DFT results

Calculations on PN2F5 in P1 with DD-r²SCANH yield a calculated energy gap of 15.04 eV.
Calculations on ordered In0.25Al0.75Sb0.5As0.5 in No. 8 with DFT-LDA (remark: doubtful: it includes the strain energy of another functional's geometry) yield a formation energy from the elements of -0.22 eV atom⁻¹.